First-principles data

non-crystalline InGaZnO4 formed by cooling at 3 kelvin per picosecond, O atom (bonded to 1 In and 2 Ga; 3.50 Å from the defect) at an O vacancy holding two H (charge 0; as two H on metals; the missing O was bonded to 1 In, 1 Ga and 2 Zn; nearest metals Ga at 1.9 Å, Zn at 2.2 Å, In at 2.4 Å, Zn at 2.5 Å and Ga at 3.5 Å) / r2SCAN (remark: such values missed their lab check; a learned potential made the glass) / ¹⁷O C_Q 4.36 MHz / electric-field-gradient (EFG) asymmetry η 0.21